Computed values

We ran optB88-vdW on Hf2TaNbN2 [P4mm] (remark: doubtful: it includes the strain energy of another functional's geometry) and found that its HfNbN–HfTaN mixing energy (P4/nmm endmembers as reference) is -1.832 meV atom⁻¹.